DFT results

Formula, Space group, Case, Method, Remark, Work function Φ [eV]
CrNbCN, R3m, "(11-20) face, thickness t = 4.6 Å", DFT-r2SCAN, doubtful, 4.17
Ta3Al2C, P4132, "(001) surface, 3.5 Å film", DFT (LDA), doubtful, 3.88
WPd12, Im-3, "(001) surface, 7.3 Å film", vdW-DF3-opt2, -, 5.27
CaMgAu2, R-3m, "(10-10) surface, 9.4 Å film", MGGAC, -, 3.31